{"compound": "As3Ga8P5", "space_group": "R3m", "system": "neutral vacant P site (Va_P) (site 5 of 5), 48-atom cell, from the pure elements", "method": "LDA", "remark": "doubtful: it includes the strain energy of another functional's geometry", "defect formation energy [eV]": 3.46}
{"compound": "ScRh3C", "space_group": "Pm-3m", "system": "neutral B interstitial, 35-atom cell, from the pure elements", "method": "r²SCAN+D3(BJ)-ATM", "defect formation energy [eV]": 1.70}
{"compound": "ZrRh5P", "space_group": "P4/mmm", "system": "neutral H interstitial, 28-atom cell, from the pure elements", "method": "HSE", "remark": "doubtful: it includes the strain energy of another functional's geometry", "defect formation energy [eV]": -0.29}
{"compound": "La2Au3Zn6", "space_group": "P31m", "system": "neutral La vacancy, 33-atom cell, from the pure elements", "method": "BEEF-vdW", "remark": "doubtful: it includes the strain energy of another functional's geometry", "defect formation energy [eV]": 2.62}
{"compound": "In2Mg3Pd4", "space_group": "P-3m1", "system": "neutral vacant In site (Va_In), 36-atom cell, from the pure elements", "method": "PET-OMat-S (machine-learned potential)", "defect formation energy [eV]": 1.88}
{"compound": "HfMgN8Sc6", "space_group": "C2/m", "system": "neutral vacant N site (Va_N) (next to 1 Mg and 5 Sc), 48-atom cell, from the pure elements", "method": "GGA-PBEsol", "defect formation energy [eV]": 3.23}
{"compound": "AlTe2Y6", "space_group": "P-62m", "system": "neutral Y interstitial (Y_i), 27-atom cell, from the pure elements", "method": "HSE", "remark": "doubtful: it includes the strain energy of another functional's geometry", "defect formation energy [eV]": 2.28}
{"compound": "RuTa4W3", "space_group": "Pmmm", "system": "neutral vacant W site (Va_W) (site 2 of 2), 32-atom cell, from the pure elements", "method": "r²SCAN", "defect formation energy [eV]": 3.02}
{"compound": "PtRh4Ru5", "space_group": "Pm", "system": "neutral O at an interstitial site (O_i), 40-atom cell, from the pure elements", "method": "HSE", "remark": "doubtful: it includes the strain energy of another functional's geometry", "defect formation energy [eV]": 1.58}
{"compound": "AuInPt6", "space_group": "P4/mmm", "system": "neutral C at an interstitial site (C_i), 32-atom cell, from the pure elements", "method": "r²SCAN", "remark": "doubtful", "defect formation energy [eV]": 1.57}
{"compound": "Ge4PdRh3Sr2", "space_group": "P-4m2", "system": "neutral H at an interstitial site (H_i), 30-atom cell, from the pure elements", "method": "GGA-PBEsol", "defect formation energy [eV]": 0.07}
{"compound": "Ag3SnSr2Zn4", "space_group": "P-4m2", "system": "neutral vacant Ag site (Va_Ag) (4-fold site), 30-atom cell, from the pure elements", "method": "r²SCAN", "defect formation energy [eV]": 0.51}
{"compound": "Cr3NbTi2N6", "space_group": "P3m1", "system": "neutral N vacancy (site 3 of 6), 48-atom cell, from the pure elements", "method": "GGA-PBEsol", "defect formation energy [eV]": 2.06}
{"compound": "RhYZn4", "space_group": "F-43m", "system": "neutral vacant Zn site (Va_Zn), 24-atom cell, from the pure elements", "method": "r²SCAN", "remark": "doubtful", "defect formation energy [eV]": 1.61}
{"compound": "ReS4Se4W3", "space_group": "Pmm2", "system": "neutral Se on the W site (Se_W) (site 1 of 3), 24-atom cell, from the pure elements", "method": "rVV10", "defect formation energy [eV]": 4.52}
{"compound": "N4Ta2Y", "space_group": "Cmcm", "system": "neutral C at an interstitial site (C_i), 42-atom cell, from the pure elements", "method": "r²SCAN+SOC", "remark": "doubtful: it includes the strain energy of another functional's geometry", "defect formation energy [eV]": 2.67}
{"compound": "Ir4Ni5", "space_group": "I4/mmm", "system": "neutral vacant Ni site (Va_Ni) (next to 6 Ir and 6 Ni), 27-atom cell, Ni-rich", "method": "r²SCAN", "defect formation energy [eV]": 1.50}
{"compound": "AsSSi", "system": "neutral vacant Si site (Va_Si) in a sheet, 36-atom cell, from the pure elements", "method": "HSE", "defect formation energy [eV]": 4.02}
{"compound": "GaSiTi6", "space_group": "P-6m2", "system": "neutral vacant Ti site (Va_Ti) (site 1 of 2), 24-atom cell, from the pure elements", "method": "GGA-PBEsol", "defect formation energy [eV]": 1.83}
{"compound": "As4Ca2Cu3Ni", "space_group": "P-4m2", "system": "neutral Cu on the Ca site (Cu_Ca), 30-atom cell, from the pure elements", "method": "PET-OMAD-S (machine-learned potential)", "defect formation energy [eV]": 3.58}
{"compound": "As2NaPtRb", "space_group": "C2/c", "system": "neutral As interstitial (As_i), 30-atom cell, from the pure elements", "method": "r²SCAN", "defect formation energy [eV]": 0.99}
{"compound": "P4Ru6Zr", "space_group": "P-6m2", "system": "neutral vacant Ru site (Va_Ru) (11-fold site), 33-atom cell, from the pure elements", "method": "r²SCAN", "defect formation energy [eV]": 1.51}
{"compound": "Hg4SSe2Te", "space_group": "I-42m", "system": "neutral Hg on the Se site (Hg_Se), 32-atom cell, from the pure elements", "method": "HSE", "remark": "doubtful: it includes the strain energy of another functional's geometry", "defect formation energy [eV]": 2.19}
{"compound": "Au7LaZn5", "space_group": "C2", "system": "neutral vacant Au site (Va_Au) (next to 9 Au, 1 La and 4 Zn), 26-atom cell, from the pure elements", "method": "N12", "remark": "doubtful: it includes the strain energy of another functional's geometry", "defect formation energy [eV]": 1.05}